With LDA, we obtain for GaAl3Sb3As (space group Pmm2) a volume of 26.7 Å^3/atom.
Calculations on SrZnOTe (space group P6_3mc) ((10-10) in-plane biaxial strain of -0.75%) with MACE-MPA-0 (machine-learned potential) yield a volume of 23.8 Å^3/atom.
Calculations on LuPt3B (space group P4mm) with HSE06 yield a volume of 15.5 Å^3/atom.
With rVV10, we obtain for In2TeS4 (space group C2/m) ((001) in-plane biaxial strain of -2.25%) a volume of 26.2 Å^3/atom.